DFT results

According to hybrid DFT (HSE06), the (10-1) surface of SrAg2SiSe2S2 [C2] (ending in Se over S, from the bulk band edges) has an EA of 3.86 eV.
According to hybrid DFT (HSE06), the (001) BaAu$_2$S$_2$ surface [I4$_1$/amd] (terminated by half a plane of Au, with BaS$_2$ beneath, from the bulk band edges) has an ionization energy of 5.09 eV.
According to r2SCAN with HSE06 band edges, a native Mg interstitial in MgCN$_2$ [R$\bar{3}$m] (defect formation energy minimized over growth conditions) has a formation energy with the Fermi level at midgap of 4.07 eV.
According to hybrid DFT (HSE06), the (11-1) surface of KOH·4H2O [P21/c] (ending in half a plane of O2H2 over 2 H, from the bulk band edges) has an ionization energy of 7.16 eV.
At the r2SCAN+rVV10 with HSE06 band edges level, a H interstitial in InGa$_2$Te$_3$ [C2/m] shows a (+/−) level relative to the valence band maximum of 0.92 eV and a (+/−) level's depth below the conduction band minimum of 0.70 eV.
At the DFT (r2SCAN) level, the (101) Zn$_2$SiO$_4$ surface [I$\bar{4}$2m] (O-terminated, with Zn beneath, from the bulk band edges) shows an ionization energy of 7.45 eV.
According to DFT (r2SCAN), a vacancy–Si defect pair ($\mathrm{Va_{Hf}}$–$\mathrm{Si_{Hf}}$) in HfZrO$_4$ [Pc] (alloy in an ordered configuration) has a metastable (2−/3−) level relative to the valence band maximum of 1.23 eV.
According to DFT (r2SCAN), Co in dilute solid solution in Hf$_3$Zn$_3$N [Fd$\bar{3}$m] (remark: it replaces Zn) has a ΔH$_{sol}$ at saturation of 0.15 eV, a volume change ΔV of -2.5 Å³ per solute atom and an impurity magnetic moment of 1.1 μB.
At the DFT (r2SCAN) level, YPtP [P$\bar{6}$m2] shows a calculated energy gap of 0.00 eV.
According to hybrid DFT (HSE06), the (20-1) surface of Sr6Y2Al4O15 [C2] (ending in half a plane of Sr over O, from the bulk band edges) has an ionization energy of 5.78 eV.
At the hybrid DFT (HSE06) level, the (010) Sr$_2$Al$_6$O$_{11}$ surface [Pnnm] (Sr-terminated, with SrO$_2$ beneath, from the bulk band edges) shows an EA of -0.67 eV.
At the r2SCAN with HSE06 band edges level, Ge vacancy in Bi2GeO5 [Cmc21] (in the growth that favours it most) shows a formation energy with the Fermi level at midgap of 3.49 eV.